Simulation summary

formula; case; method; remark; result
amorphous InGaZnO4; "In atom (bonded to 6 O; 3.94 Å from the defect) at an O vacancy holding one H (charge -1; as H on metal; the missing O was bonded to 1 In, 1 Ga and 1 Zn; nearest metals Ga at 1.8 Å, Zn at 2.1 Å, In at 2.6 Å, Zn at 2.7 Å and Zn at 3.3 Å)"; LAK on r2SCAN geometries; "such values missed their lab check, which had only other elements; a learned potential made the glass; it may ionize in a larger cell; metals trap two of the electrons, and in HSE06 such forms are almost never as stable as charge +1; includes a lasting rearrangement of the glass; the sign means little, as η is near 1"; indium-115 quadrupolar coupling C_Q -207 MHz
wurtzite Al0.67Sc0.33N with Y on 8.33% of the cation sites; (0001) film at -3% biaxial strain, one quasi-random Al28Sc16Y4N48 cell; r2SCAN+rVV10; -; "Al effective coordination number 4.0; average bond distance of Al to its bonded neighbors 1.895 Å; Sc effective coordination number 4.0; average bond distance of Sc to its bonded neighbors 2.064 Å; Y effective coordination number 4.0; average bond distance of Y to its bonded neighbors 2.191 Å"
CH3(ads) → CH2(ads) + H(ads) on Mo(110) (CH3 precoverage 5.3 nm⁻²); 1.12 nm² cell; optB88-vdW//rev-vdW-DF2; "the same calculation in rev-vdW-DF2 missed its lab check on clean surfaces' barriers; the layer rearranges into a higher form than its reference, and a lower one may exist"; reverse activation barrier from the separately adsorbed products 1.00 eV
gas-phase dissociative attachment (e + C3H6 → CH3 + C2H3⁻); parent molecule: propene; ωB97M-V//ωB97X-D3(BJ); not checked against measurements; 0 K thermochemical limit for the reaction 3.63 eV
gas-phase electron-impact dissociative ionization NCO + e⁻ → O⁺ + CN + 2e⁻; parent molecule: the neutral radical of the isocyanato ligand; r2SCAN-D4//ωB97X-D3(BJ); not checked against measurements; 0 K thermochemical limit for the reaction 19.90 eV
the reaction 4 RhAl(s) + RhH(PF3)4(g) → 4 AlF3(s) + 2 Rh2P(s) + RhP2(s) + 1/2 H2(g); -; optB88-vdW//rev-vdW-DF2; this method missed its lab check, putting depositions too far uphill; "E_elec(products) − E_elec(reactants) -18.78 eV; reaction free energy at 200 °C with each gas at 1 bar -17.27 eV; reaction free energy at 300 °C with each gas at 1 bar -16.96 eV; reaction free energy at 400 °C with each gas at 1 bar -16.65 eV"
a single Ru adatom on Co(0001) with Ge in a quarter of its top layer; -; transition-state theory on RPBE; "not checked against measurements; functionals disagree on its spin; the added element's arrangement is assumed"; "hopping rate per path in the easiest direction at 25 °C 4.4e+08 s⁻¹; hopping rate per path in the easiest direction at 100 °C 2.2e+09 s⁻¹; hopping rate per path in the easiest direction at 250 °C 1.3e+10 s⁻¹; hopping rate per path in the easiest direction at 400 °C 3.7e+10 s⁻¹"
a-AlN; reaction Al-N + H2O → Al-OH + H-N of one molecule with one Al-N bond, at one 1.86 Å bond picked for a low transition state, with the attacked Al bonded to 4 N, and the leaving N to 4 Al at angles of 86°, 107° and 162° to the bond, before the molecule comes; r2SCAN+rVV10; a learned potential made the glass; "attacked-Al Bader charge 2.39 e; QTAIM charge of the leaving N atom -2.41 e"